Simulation summary

DFT (r2SCAN) predicts that an O atom (bonded to 3 In and 1 Zn; 3.84 Å from the defect) at interstitial H (charge +1; as a hydroxyl; nearest metals Zn at 2.5 Å, In at 2.5 Å, In at 2.7 Å, In at 2.7 Å and In at 2.8 Å) in amorphous In-Zn oxide (In:Zn = 1:2) (remark: not checked against measurements; a learned potential made the glass; without the cell's charged background, about 0.2 eV higher per unit of positive charge; with the core hole its sign may differ) has an O 1s BE shift (initial state only) vs. mean O BE of the defect-free film of -0.23 eV and an initial-state oxygen 1s core-electron binding energy minus that of the same atom without the defect of 0.07 eV.

LAK predicts that β-MgPd3 (at the r2SCAN equilibrium geometry) has an areal ballistic conductance for transport normal to the (001) plane of 0.833 ×10¹⁵ S/m², an areal ballistic conductance for transport normal to the (110) plane of 0.884 ×10¹⁵ S/m² and an areal ballistic conductance for transport normal to the (111) plane of 0.886 ×10¹⁵ S/m².

rev-vdW-DF2 gives Ni_3 supported on hydroxylated α-Al2O3 (0001) with 15.3 bridging OH/nm² (lowest-energy geometry found, no chemical reaction with the support) (remark: the same calculation in r2SCAN+rVV10 missed its lab check) an energy gain per atom on clustering of isolated adatoms (positive if clustering is favorable) of 1.08 eV and an excess energy per atom relative to the bulk metal of 2.48 eV.

rev-vdW-DF2//r²SCAN+rVV10 gives the reaction [C5H7N2]* + Mo(CO)6 → [C5H7N2]Mo(CO)5* + CO at a full inhibitor layer of 1,3-dimethylimidazol-2-ylidene (bound by IMe → C5H7N2* + ½ H2; 3.4 per nm²) on clean (110) facet of W (1.48 nm² surface unit cell) (remark: not checked against measurements; from a constrained structure, not a true saddle) a TS energy relative to separated reactants of 3.17 eV and an activation energy from the adsorbed state of 3.62 eV.

DFT (r2SCAN) predicts that polar orthorhombic (Pca21) ZrO2 with Ti on 6.25% of the cation sites ((001) film at -2% biaxial strain, one quasi-random Zr30Ti2O64 cell, uniform polarization reversal with oxygen crossing the cation planes, through Pbcm) (remark: not checked against measurements) has a polarization reversal barrier of 113.0 meV per formula unit, an energy difference between the reversed and initial states at fixed dopant positions of 0.1 meV per formula unit and a spontaneous polarisation along c, taken as half the switched charge of 65.8 μC/cm2.

ωB97M-V//r²SCAN+rVV10 gives the reaction O-H* + Hf(NMe2)4 → O-Hf(NMe2)3* + HNMe2 (Hf(NMe2)4 = tetrakis(dimethylamido)hafnium) at a full inhibitor layer of 1,2,4-triazole (bound by triazole + OH* → C2H2N3* + H2O; 3.4 per nm²) on amorphous SiO2 with 4.1 OH per 100 Å² of surface (1.45 nm² surface unit cell) (remark: not checked against measurements; a higher saddle may lie on the way; an unconfirmed saddle; one patch of a glass that a learned potential made; the slab has a lower form) a TS energy relative to separated reactants of -0.36 eV and an activation energy from the adsorbed state of 0.84 eV.

r²SCAN molecular dynamics gives the recoil ejection of Cl from the surface of p(2×2)-reconstructed Si(100) slab (initially adsorbate-free, tilted dimers) with Cl added at a surface density of 5.1 nm⁻² (outermost Cl coordinated to 1 Si of the surface, kicked straight out along the normal, lateral cell area 1.18 nm², 0 K) (remark: this method missed its lab check on differences between elements' cohesive energies; from the kinematics of one elastic head-on hit from behind, so not a sputtering threshold) a min. He ion impact energy for threshold recoil of 14.0 eV, a min. Ne ion impact energy for threshold recoil of 5.52 eV, a min. Ar ion impact energy for threshold recoil of 5.12 eV, a min. Kr ion impact energy for threshold recoil of 6.10 eV, a min. Xe ion impact energy for threshold recoil of 7.62 eV and a minimum incident electron energy to transfer the threshold recoil energy of 76.6 keV.

ωB97M-V//ωB97X-D3(BJ) gives the gas-phase dissociation Co(CO)4⁺ → Co(CO)3⁺ + CO (remark: not checked against measurements; far from the other functionals; a ground state's spin is unsure) a D(0 K) of 0.91 eV.

transition-state theory on rev-vdW-DF2//r²SCAN+rVV10 predicts that (1-ethyl-1,4-cyclohexadiene)(ethylbenzene)ruthenium adsorbed on a full inhibitor layer of acetic acid (bound by AcOH → C2H3O2* + ½ H2; 7.6 per nm²) on clean (0001) facet of Ru (lateral cell area 1.57 nm², under 10 Pa of gas) (remark: not checked against measurements; with estimated vibrations) has a common logarithm of the fraction of sites occupied by the intact molecule at equilibrium at 250 °C, disregarding reactions of -11.7.

LAK on r²SCAN geometries gives an O atom (bonded to 2 Ga and 1 Zn at 1.81 to 2.04 Å) in InGaZnO4 in a low-density amorphous state at 4.75 g/cm³ (melt-quench model no. 4, without defects) (remark: such values missed their lab check; a learned potential made the glass; the sign means little, as η is near 1) an oxygen-17 quadrupolar coupling C_Q of -3.15 MHz.

a collision-limit estimate on ωB97M-V//PBE0-D3(BJ) predicts that the gas-phase reaction [LaCl3]2 → 2 LaCl3 (remark: not checked against measurements) has an upper bound on log10(k∞/s⁻¹) at 200 °C of -2.4, an upper bound on log10(k∞/s⁻¹) at 300 °C of 1.4 and an upper bound on log10(k∞/s⁻¹) at 400 °C of 4.1.

hybrid DFT (HSE06) predicts that an adatom of Ni on free-standing monolayer GaS (remark: such sites, shapes and spins missed their lab check) has a M_tot (spin only, q = +2) of 2 μB, a d(Ni–S) to the nearest neighbour at q = +2 of 2.29 angstrom, a Ni height above the top atomic layer in charge state +2 of 1.15 angstrom, a q_Bader(Ni), charge state +2 of 0.95 e, a M_tot (spin only, q = +1) of 1 μB and a d(Ni–S) to the nearest neighbour at q = +1 of 2.33 angstrom.

r²SCAN+rVV10 predicts that monoclinic (P21/c) ZrO2 with Ge on 6.25% of the cation sites (clamped to the polar phase's (001) plane at +1% biaxial strain, in its own lowest orientation, one quasi-random Zr30Ge2O64 cell) has an effective coordination number of Ge of 5.6, an average bond distance of Ge to its bonded neighbors of 1.918 angstrom, an effective coordination number of Zr of 6.5, an average bond distance of Zr to its bonded neighbors of 2.128 angstrom, an effective coordination number of O of 3.3 and an average bond distance of O to its bonded neighbors of 2.112 angstrom.

a mean-field microkinetic model on r²SCAN+rVV10//rev-vdW-DF2 (worse than guessing on published processes) predicts that thermal ALD of RhAl on Al/Rh-terminated RhAl(110) from RhH(PF3)4, then Al(CH3)3 (doses: 10 Pa for 2 s then 100 Pa for 10 s, with 5 s purges) (remark: this model missed its lab check; growth from the precursor alone may be false; saturation is unsure, as dense layers rebuild the surface; no growth of RhAl, with solid C favoured; that may be false, as this functional puts deposition too far uphill; not yet steady) has a net Al atom uptake per ALD cycle at 100 °C of 0.00 atoms/nm², a net Rh atom uptake per ALD cycle at 100 °C of 0.066 atoms/nm², a net Al atom uptake per ALD cycle at 200 °C of 0.0087 atoms/nm² and a net Rh atom uptake per ALD cycle at 200 °C of 0.00 atoms/nm².

DFT (r2SCAN) gives cleavage on the (0001) plane of WC (P-6m2) (WC-type structure) (remark: this method missed its lab check; leaves out plastic flow and lattice trapping) a K_Ic (Griffith) of 2.57 MPa m^0.5.

harmonic transition-state theory on optB88-vdW//rev-vdW-DF2 gives the elementary step RhCl(PF3)2* → Rh(PF3)2* + Cl* on Cl-covered Rh(111) with 6.4 preadsorbed Cl atoms per nm² (1.57 nm² surface supercell) (remark: the same calculation in rev-vdW-DF2 missed its lab check on clean surfaces' barriers; any barrier to entering the layer is left out; may be too fast, as any rise to the separated fragments isn't counted) a log10 of the probability of reaction per impinging gas molecule at 300 °C, provided the layer does not block it of 0.0.

scalar-relativistic ωB97M-V predicts that an isolated neutral He–Ca atom pair (state: lowest found, energy reference: free atoms) (remark: not checked against measurements) has a V(r = 1.2 Å) of 8.909 eV, a V(r = 1.3 Å) of 6.181 eV, a V(r = 1.4 Å) of 4.307 eV, a V(r = 1.5 Å) of 3.038 eV, a V(r = 1.6 Å) of 2.186 eV and a V(r = 1.8 Å) of 1.237 eV.

RPBE on r²SCAN geometries predicts that an Au atom occupying an Ru site in amorphous Ru37Ta37N26 (mean value over the sites sampled) (remark: not checked against measurements; a learned potential made the glass; only 2 sites gave a value; sites were chosen for an easy hop of the host's atom) has a solute–vacancy binding energy for an adjacent Ru vacancy (positive = attraction) of -0.01 eV.

ωB97M-V/SMD//B3LYP-D4 with no outer waters gives [Pb(C6H4O2)(H2O)2] in water (distorted seesaw, singlet, ligand bound by 2 phenolic O; ligand, in any protonation state: catecholate) an intrinsic atomic orbital partial charge on lead of 1.24 e, an intrinsic atomic orbital charge on the catecholate ligand of -1.42 e, a mean q_IAO per H₂O ligand of 0.09 e and a most positive IAO partial charge among the hydrogen atoms of 0.421 e.

LDA on r²SCAN+rVV10 geometries predicts that an unsupported 5-cation-layer HfO2 (111) slab cleaved from the cubic Fm-3m phase (with 2 adsorbed H2O per face in a 44 Å² surface unit cell) (remark: the same calculation in r2SCAN+rVV10 missed its lab check; the film left that phase as it relaxed, and what it became depends on the search; the bare film was held to its symmetry) has a ΔE per adsorbed H2O with respect to the clean film (negative when adsorption is favored) of -1.661 eV.

LAK on r²SCAN geometries gives an In atom (neighbours O at 2.11, 2.15, 2.16, 2.18, 2.23 and 2.33 Å; nearest metal In at 3.07 Å; 3.88 Å from the defect) at an O vacancy (charge +1; the missing O was bonded to 2 In and 2 Zn; nearest metals In at 2.1 Å, Zn at 2.2 Å, In at 2.3 Å, Zn at 2.5 Å and Zn at 3.5 Å) in amorphous phase of In-Ga-Zn-O with 2:1:1 cation stoichiometry (remark: a learned potential made the glass; it may ionize in a larger cell; this form is never the stable one in HSE06) an atomic s spin population ρ_s in the PAW sphere of 0.002 electrons, a l = 1 projected spin population in the atom's PAW augmentation sphere of -0.001 electrons and a d spin density integrated over the atom's PAW sphere of 0.000 electrons.

hybrid DFT (HSE06) gives an adatom of Mo on free-standing monolayer 2H-MoSe2 (remark: the same atoms are lower as another defect; such values missed their lab check) an ε(1+/0) − E_v of 1.13 eV, an E_c − ε(1+/0) of 0.85 eV and a position of the +1/0 defect transition level relative to E_vac of -4.59 eV.

r²SCAN+rVV10 predicts that polar orthorhombic (Pca21) ZrO2 with Si on 6.25% of the cation sites (stress-free, one quasi-random Zr30Si2O64 cell) (remark: not checked against measurements) has an average high-frequency dielectric constant ε_∞ of 4.92.

scalar-relativistic ωB97M-V gives an isolated pair of neutral Ca atoms (lowest electronic state found, relative to the separate atoms) (remark: not checked against measurements) a V(r = 0.2 Å) of 7785.5 eV, a V(r = 0.25 Å) of 5004.7 eV, a V(r = 0.3 Å) of 3305.6 eV, a V(r = 0.35 Å) of 2268.0 eV, a V(r = 0.4 Å) of 1614.2 eV and a V(r = 0.45 Å) of 1179.9 eV.